{"formula": "m-HfO₂", "case": "As at the Hf position (As_Hf), in the q = -1 charge state", "xc": "r2SCAN meta-GGA", "Bader charge of O (mean over 2 atoms 3.5 Å from the defect's centre) [e]": -1.33, "Bader charge of Hf (mean over 2 atoms 3.6 Å from the defect's centre) [e]": 2.65, "Bader charge of Hf (one atom 3.7 Å from the defect's centre) [e]": 2.64, "Bader charge of O (one atom 4.6 Å from the defect's centre) [e]": -1.29}